Simulation summary

| formula | case | theory | remark | result |
|---|---|---|---|---|
| otherwise unpassivated Si(001)-(2×1) with Ge in the topmost layer | reaction GeH2* → Ge* + H2(g) (elimination from an adsorbed fragment; the group's H leaves with one of its own H atoms) bridging the two atoms of one dimer (Ge and Ge), 2.36 nm² cell | RPBE//r2SCAN+rVV10 | not checked against measurements; the surface rearranged as it relaxed | ΔE to the non-interacting products (reaction energy) 0.24 eV; reaction energy with products still adsorbed 0.26 eV; energy needed to release the adsorbed product into the gas phase -0.02 eV |
| TiN(111) slab with F adatoms filling all the positions that would continue the N sublattice | reaction F* + aniline → NHPh* + HF, 0.93 nm² cell | r2SCAN+rVV10 | not checked against measurements | reaction energy from the separated reactants to the adsorbed products 0.92 eV; E(separated products) − E(separated reactants) 1.20 eV; energy cost of desorbing the volatile by-product 0.28 eV |
| the reaction CH3CH2CH2* → CH3CH2CH* + H* on Ni/Si-terminated NiSi(010) (axes b < a < c) | - | rev-vdW-DF2 | not checked against measurements | reaction energy at infinite separation of the adsorbed species -0.08 eV |
| the reaction Ta(C2H5)Cl4* → TaCl4* + C2H5* on Al-terminated Al3Ta(110) | - | rev-vdW-DF2 | this method puts whole depositions too far uphill; the program warned about an electronic state | reaction energy at infinite separation of the adsorbed species -0.88 eV |
| clean (0001) surface of ruthenium | reaction Ru(tmm)(CO)3 → Ru(tmm)(CO)2* + CO* (Ru(tmm)(CO)3 = tricarbonyl(trimethylenemethane)ruthenium) at a full inhibitor layer of pyridine (bound by pyridine → pyridine*; 2.5 per nm²), 1.57 nm² cell | r2SCAN+rVV10 | not checked against measurements; the inhibitors move aside, over an unknown barrier | reaction energy from the separated reactants to the adsorbed products -1.05 eV |
| splitting of chemisorbed SiClI into adsorbed SiCl and an iodine adatom on Si-terminated C54-type TiSi₂(111) | - | RPBE//rev-vdW-DF2 | not checked against measurements | reaction energy at infinite separation of the adsorbed species -0.03 eV |
| the reaction CH2CHC* + O* → CHCHC* + OH* on Rh(111) | - | RPBE//rev-vdW-DF2 | not checked against measurements | reaction energy at infinite separation of the adsorbed species 0.45 eV |
| the reaction Ni(iPr-amd)* → Ni(CH3CH(CH2)NC(CH3)NCH(CH3)CH3)* + H* on Al/Ni-terminated NiAl(110) | iPr-amd: N,N'-diisopropylacetamidinate | r2SCAN+rVV10//rev-vdW-DF2 | this method puts whole depositions too far uphill | reaction energy at infinite separation of the adsorbed species 0.25 eV |
| CH(a) → C(a) + H(a) over the Co/Si-terminated CoSi(100) facet | - | RPBE//rev-vdW-DF2 | not checked against measurements; the surface itself rearranges | reaction energy at infinite separation of the adsorbed species 1.26 eV |
| dissociation step *CHCC → *CH + *C2 on the (110) facet of Mo | - | rev-vdW-DF2 | not checked against measurements | reaction energy at infinite separation of the adsorbed species -0.85 eV |
| CH₃OH* → CH₃O* + H* on Ir(111) | - | rev-vdW-DF2 | not checked against measurements | reaction energy at infinite separation of the adsorbed species 0.16 eV |
| Co(0001) with 4.8×10¹⁴ I/cm² on its terrace | etch step *CoI + *I → CoI2(g) (the Co is an adatom, and takes I from the terrace), 0.84 nm² cell | r2SCAN+rVV10 | not checked against measurements; another form of the site takes a further ligand with no barrier; other bonds change too; the open-shell product is less sure | ΔEr for forming the separated products 2.71 eV |
| amorphous SiO₂ surface bearing 4.1 OH groups per nm² | reaction O-H* + MoCp2H2 → O-MoH(C5H5)2* + H2 (MoCp2H2 = bis(cyclopentadienyl)dihydridomolybdenum) at a full inhibitor layer of (dimethylamino)trimethylsilane (bound by SiMe3(NMe2) + H* → SiC3H9* + C2H7N; 2.8 per nm²), 1.45 nm² cell | r2SCAN+rVV10 | not checked against measurements; one patch of a glass that a learned potential made; the slab has a lower form | reaction energy from the separated reactants to the adsorbed products 1.72 eV; E(separated products) − E(separated reactants) 1.55 eV |
| amorphous TiSi2O6 | reaction Ti-O + H2O → Ti-OH + H-O of one molecule with one Ti-O bond, at one 2.18 Å bond picked for a low transition state and for a low product, with the attacked Ti bonded to 6 O, and the leaving O to 3 Ti at angles of 92° and 98° to the bond | r2SCAN on r2SCAN+rVV10 geometries | the same calculation in r2SCAN+rVV10 missed its lab check on reaction energies; a learned potential made the glass; other bonds change too; the search is unsure in glasses with a metal | reaction energy ΔE referenced to the isolated molecule and the bare glass, negative if favorable -1.42 eV |
| the reaction Ta((CH3)3CN)(N(CH3)2)(NH3)* → Ta((CH3)3CN)(NH3)* + N(CH3)2* on N-terminated ε-TaN(10-11) | - | r2SCAN+rVV10//rev-vdW-DF2 | this method puts whole depositions too far uphill | reaction energy at infinite separation of the adsorbed species 0.26 eV |
| amorphous Al₂O₃ surface bearing 7.2 OH groups per nm² | reaction O-H* + MoCl5 → O-MoCl4* + HCl at a full inhibitor layer of ethanol (bound by EtOH + OH* → C2H5O* + H2O; 5.4 per nm²), 1.11 nm² cell | r2SCAN+rVV10 | not checked against measurements; one patch of a glass that a learned potential made; the slab has a lower form | E(separated products) − E(separated reactants) -0.26 eV |
| bare monoclinic HfO2(001) | etch step *HfF2 + HF(g) → *HfF2-F + H (on 1 O) (HF splitting its H-F bond; once the site has reacted with 2 HF), 1.06 nm² cell | rev-vdW-DF2//r2SCAN+rVV10 | not checked against measurements; the product is barely a minimum; the surface is metastable, as it has a lower form | product energy with respect to the separated reactants -0.20 eV |
| BBB* → B2* + B* step on the Al-terminated γ-TiAl(110) slab | - | RPBE//rev-vdW-DF2 | not checked against measurements | reaction energy at infinite separation of the adsorbed species 0.84 eV |
| a-SiC:H (42 at.% H, Si₄₀C₄₄H₆₀) | reaction Si-Si + HCl → Si-Cl + H-Si of one molecule with one Si-Si bond, at one 2.49 Å bond picked for a low product, with the attacked Si bonded to 1 H, 2 C and 1 Si, and the leaving Si to 3 C and 1 Si at angles of 98°, 107° and 135° to the bond | r2SCAN+rVV10 | this method missed its lab check on reaction energies; the glass is a bond-switching model | reaction energy ΔE referenced to the isolated molecule and the bare glass, negative if favorable -0.97 eV |
| clean Si(001)-(2×1) apart from the reaction site | reaction BH2* → BH* + H* (decomposition of an adsorbed fragment; the group's H moves to a surface Si atom that is three or more bonds from its site, and its B atom bonds to a surface Si atom that is two bonds from its site) at neighbouring atoms of two dimers in one row (Si-BH2 and Si-H), 2.36 nm² cell | r2SCAN+rVV10 | not checked against measurements; a state with two lone dangling bonds may have a lower, spin-polarized form; the reference surface isn't in its lowest form; the surface rearranged as it relaxed | reaction energy (negative = exothermic) -0.75 eV |
| a-BN (sp²) | reaction B-N + HF → B-F + H-N of one molecule with one B-N bond, at one 1.46 Å bond picked as typical, with the attacked B bonded to 3 N, and the leaving N to 3 B at angles of 121° and 129° to the bond | rev-vdW-DF2 on r2SCAN+rVV10 geometries | the same calculation in r2SCAN+rVV10 missed its lab check on reaction energies; the glass is a bond-switching model | reaction energy ΔE referenced to the isolated molecule and the bare glass, negative if favorable -0.41 eV |
| a-Si₃N₄ surface bearing 4.3 NH₂ groups and 4.3 NH groups per nm² | reaction N-H* + HfCp2Cl2 → N-Hf(C5H5)2Cl* + HCl (HfCp2Cl2 = dichlorobis(cyclopentadienyl)hafnium) at a full inhibitor layer of acetic acid (bound by AcOH + NH2* → C2H3O2* + NH3; 4.3 per nm²), less one molecule per cell,, 1.16 nm² cell | optB88-vdW//r2SCAN+rVV10 | not checked against measurements; a spectator ligand has slipped on or left its metal; its edge-sharing tetrahedra may be unusually reactive; one patch of a glass that a learned potential made; the slab has a lower form | reaction energy from the separated reactants to the adsorbed products 1.47 eV |
| fluorosilicate glass (SiOF) with 7% F (modelled as Si36F8O68) | reaction Si-O + HF → Si-F + H-O of one molecule with one Si-O bond, at one 1.63 Å bond picked for a low transition state, with the attacked Si bonded to 4 O, and the leaving O to 2 Si at an angle of 132° to the bond | r2SCAN+rVV10 | this method missed its lab check on reaction energies; the glass is a bond-switching model | reaction energy ΔE referenced to the isolated molecule and the bare glass, negative if favorable 0.06 eV |
| mixed-dimer (2×4) reconstruction of otherwise bare InP(001) | reaction Cl* + H* → HCl(g) (recombinative desorption) at the two atoms of one dimer (In-Cl and P-H), 2.77 nm² cell | rev-vdW-DF2//r2SCAN+rVV10 | not checked against measurements | ΔE to the non-interacting products (reaction energy) 1.39 eV |
| elementary step SiH₂I₂* → SiHI₂* + H* on the Si-terminated (210) surface of TiSi (cell with b < c < a) | - | RPBE//rev-vdW-DF2 | not checked against measurements; a bond is so stretched that an adsorbate may be little more than its pieces | reaction energy at infinite separation of the adsorbed species -0.13 eV |
| the reaction N(CH3)2* → CH3NCH2* + H* on Si-terminated tetragonal WSi2(112) | - | RPBE//rev-vdW-DF2 | not checked against measurements; the surface itself rearranges | reaction energy at infinite separation of the adsorbed species 0.40 eV |
| the reaction W(CH3)Cl4* + H* → WCl4* + CH4* on W(110) | - | r2SCAN+rVV10//rev-vdW-DF2 | this method puts whole depositions too far uphill | reaction energy at infinite separation of the adsorbed species 0.41 eV |
| the reaction cyclo[CH(SiCl3)CHCHCHCH]* → (Cp)* + SiCl3* on Si-terminated hexagonal MoSi2(10-11) | - | r2SCAN+rVV10//rev-vdW-DF2 | not checked against measurements | reaction energy at infinite separation of the adsorbed species 0.35 eV |
| SiH₃* ⟶ SiH₂* + H* dissociation on the mixed Ru/Si-terminated (110) facet of RuSi (CsCl type) | - | rev-vdW-DF2 | not checked against measurements | reaction energy at infinite separation of the adsorbed species 0.30 eV |
| BSG oxide with a 4:15 B-to-Si atomic ratio (simulation cell Si₃₀B₈O₇₂) | reaction Si-O + HF → Si-F + H-O of one molecule with one Si-O bond, at one 1.62 Å bond picked for a low transition state, with the attacked Si bonded to 4 O, and the leaving O to 2 Si at an angle of 130° to the bond | r2SCAN+rVV10 | this method missed its lab check on reaction energies; the glass is a bond-switching model; the attacked bond doesn't fully break | reaction energy ΔE referenced to the isolated molecule and the bare glass, negative if favorable 0.12 eV |
| amorphous WO3 with 4.1 OH per nm² (a model of tungsten's native oxide) | reaction O-H* + Ru(tmm)(CO)3 → O-Ru(CO)3(tmm·H)* (Ru(tmm)(CO)3 = tricarbonyl(trimethylenemethane)ruthenium) at a full inhibitor layer of butylphosphonic acid (bound by BuPO3H2 + OH* → PC4H10O3* + H2O; 1.4 per nm²), less one molecule per cell,, 1.46 nm² cell | r2SCAN+rVV10 | not checked against measurements; one patch of a glass that a learned potential made | reaction energy from the separated reactants to the adsorbed products -1.43 eV |
| 4H-SiC(0001) with all other sites capped by H | reaction SiH4(g) → SiH3* + H* (dissociative adsorption) at two neighbouring top atoms (bare Si and bare Si), 0.98 nm² cell | r2SCAN+rVV10 | not checked against measurements; its electronic state is in doubt | E_rxn (product vs. separated reactants) -3.00 eV |